InAl2Y6Mg3 (Immm) by DFT (r2SCAN) -> mean distance from In to its 8 nearest neighbours 3.257 Å